DFT results

TiN(100) (bare) versus OH-terminated a-SiO2 at 4.1 per nm², initial uptake of TiI4 with no inhibitor, precursor at 10 Pa | transition-state theory on rev-vdW-DF2//r2SCAN+rVV10 (no better than guessing on published processes) (remark: this method missed its lab check on sticking probabilities; first steps on ideal surfaces, not a film's selectivity; one patch of a glass that a learned potential made; the slab has a lower form; this approach missed its lab check on selectivity; uptake on SiO2 may be too low; uptake on TiN(100) may be too high) | decades of uptake selectivity, TiN(100) over SiO2, at 250 °C: 3.2 | decades of uptake selectivity, TiN(100) over SiO2, at 400 °C: 3.8 | decades of uptake selectivity, TiN(100) over SiO2, at 550 °C: 4.1
the reaction CH3N* → CH3* + N* on Si-terminated tetragonal MoSi2(112) | harmonic transition-state theory on RPBE//rev-vdW-DF2 (remark: the surface itself rearranges) | common logarithm of the rate constant of the back reaction in s⁻¹ per site, at 300 °C and unit coverages: -10.6
the aqueous conversion of [Zn(CH4N2S)(H2O)5]²⁺ (octahedral, singlet, ligand bound by 1 S) to [Zn(CH4N2S)(H2O)4]²⁺ (trigonal bipyramidal, singlet, ligand bound by 1 S), balanced by liquid water; ligand, in any protonation state: thiourea | ωB97M-V/SMD//B3LYP-D4 with 12 explicit outer waters and a learned potential's vibrations (remark: not checked against measurements; unsure by about 10 kJ/mol) | standard ΔG at 25 °C: 12.0 kJ/mol
an isolated pair of neutral Ge and I atoms, lowest electronic state found, classical scattering by the repulsive part of the potential, I striking Ge at rest, by laboratory energy | scalar-relativistic r2SCAN (remark: not checked against measurements) | nuclear stopping cross section at 275 eV: 618 eV Å² | nuclear stopping cross section at 824 eV: 1160 eV Å² | nuclear stopping cross section at 2747 eV: 2150 eV Å² | nuclear stopping cross section at 8242 eV: 3370 eV Å²
carbon (Fd-3m, #227), substitutional W, charge +1, 1 unpaired electron | r²SCAN (remark: rough, as its electronic state depends on the k-points) | distance of the tungsten atom from its nominal lattice position: 0.02 angstrom
rock-salt titanium carbide, Cu replacing Ti | PBEsol (remark: not checked against measurements) | formation energy change ΔE_form for a -1.5% hydrostatic change in cell volume: -24 meV | formation energy change ΔE_form for a +1.5% hydrostatic change in cell volume: 19 meV | ΔEf at -2% biaxial strain in the (001) plane: -116 meV | ΔEf at +2% biaxial strain in the (001) plane: -21 meV | change in defect formation energy at -1% strain under uniaxial stress along [100]: -20 meV | change in defect formation energy at +1% strain under uniaxial stress along [100]: -3 meV
a Si dangling bond (backed by two Si and one O) near the interface of HfO2/SiO2 on Si(001), 0.5 Å into the Si from interface 4, the lower (001) face of Si against SiO2, total charge 0, reaction: Si-H + H2O → Si-OH + H2 | HISS (remark: one path at one site in one model; the products have a lower arrangement; not checked against measurements) | energy of the transition state relative to the final state: 1.53 eV
the aqueous cleavage of the Si-O bond of Si(OH)3-OSi(OH)3 (a cluster model of SiO2) by water (helped by NH3), 3 further explicit waters, etchant at 1 mol/L, associative path | ωB97M-V/SMD//B3LYP-D4 (remark: this method missed its lab check; the change with temperature is unreliable) | Δ‡G at 80 °C (greatest increase from the reactants or any preceding local minimum): 66.6 kJ/mol | log₁₀(k_TST/s⁻¹) per bond (80 °C, [etchant] = 1 M): 3.0